1. Pd2InGa (space group P63/mmc), (11-20) surface: r2SCAN meta-GGA surface energy σ 1.2 J m-2
2. Sc4Ni3Al16 (space group P4/mmm), (110) surface, no spin: r2SCAN meta-GGA surface energy σ 1.5 J m-2
3. In₈Sb₇As (space group F4̄3m), (110) surface: r2SCAN meta-GGA surface energy σ 0.5 J m-2
4. ThNbC₂ (space group Pnma), (101) surface: r2SCAN+rVV10 surface energy σ 2.3 J m-2
5. Zr₂GaN (space group P6₃/mmc), (101̄0) surface: r2SCAN meta-GGA surface energy σ 1.6 J m-2
6. La₂BC (space group C2/m), (403̄) surface: r2SCAN meta-GGA surface energy σ 0.7 J m-2
7. NiAsO3 (space group P1), (11-1) surface: r2SCAN meta-GGA (remark: may be polar) surface energy σ 0.8 J m-2
8. YAlTeO6 (space group P-31c), (11-24) surface: r2SCAN meta-GGA surface energy σ 1.4 J m-2
9. Zr₄Al₂S (space group C2/m), (203̄) surface: r2SCAN meta-GGA surface energy σ 1.6 J m-2
10. SrGa2S4 (space group Fddd), (112) surface: r2SCAN meta-GGA surface energy σ 0.5 J m-2
11. BaGa(BO3)F2 (space group P-62c), (10-10) surface: r2SCAN meta-GGA surface energy σ 0.9 J m-2
12. HfSe (space group P6̄m2), (112̄0) surface: r2SCAN+rVV10 surface energy σ 1.9 J m-2
13. Bi₆MoO₁₂ (space group R3̄), (145̄0) surface: r2SCAN meta-GGA surface energy σ 0.3 J m-2
14. TaMo₇ (space group Immm), (001) surface: r2SCAN meta-GGA surface energy σ 3.0 J m-2
15. AgIn2AsS2 (space group Cc), (101) surface: r2SCAN meta-GGA surface energy σ 0.4 J m-2
16. BiTeSe₃ (space group P2₁/m), (001) surface: r2SCAN+rVV10 (remark: perhaps lowered by a distortion) surface energy σ 0.2 J m-2
17. BaHo₂NiO₅ (space group Immm), (110) surface: r2SCAN+U surface energy σ 1.2 J m-2
18. Rb2AlF5 (space group P4/mmm), (100) surface: r2SCAN+rVV10 (remark: may be polar) surface energy σ 1.3 J m-2
19. BaZn₂O₃ (space group Immm), (112) surface: r2SCAN+rVV10 surface energy σ 1.1 J m-2
20. Ag₂HgGeTe₃S (space group P1), (001) surface: r2SCAN meta-GGA (remark: may be polar) surface energy σ 0.3 J m-2
21. NbSn (space group P6₃/mmc), (202̄3) surface: r2SCAN meta-GGA (remark: perhaps lowered by a distortion) surface energy σ 0.7 J m-2
22. CuAl2-type dimanganese boride, (310) surface: r2SCAN meta-GGA surface energy σ 2.6 J m-2
23. Hf(CN2)2 (space group Pbcn), (001) surface: r2SCAN+rVV10 surface energy σ 0.7 J m-2
24. CaNiGa₂ (space group Cmcm), (041) surface, spin polarisation off: r2SCAN meta-GGA surface energy σ 1.0 J m-2
25. wurtzite LiBr (space group P63mc), (10-10) surface: r2SCAN meta-GGA surface energy σ 0.2 J m-2
26. Sc₂CoAl₈ (space group P4/mmm), (112) surface, spin polarisation off: r2SCAN meta-GGA surface energy σ 1.6 J m-2
27. D019 WIr₃, (202̄1) surface: r2SCAN meta-GGA surface energy σ 3.2 J m-2
28. CaMg3GeN4 (space group Cm), (201) surface: r2SCAN meta-GGA (remark: may be polar) surface energy σ 1.5 J m-2
29. YVO₄ (yttrium vanadate) (space group I4₁/amd), (100) surface: r2SCAN+rVV10 surface energy σ 0.8 J m-2
30. PrGaO₃ (praseodymium orthogallate) (space group R3̄c), (123̄2) surface: r2SCAN meta-GGA surface energy σ 1.3 J m-2
31. MnFe₃ (space group Pm3̄n), (221) surface: r2SCAN meta-GGA surface energy σ 2.5 J m-2
32. Ta3B2 (space group P4/mbm), (101) surface: r2SCAN meta-GGA surface energy σ 3.7 J m-2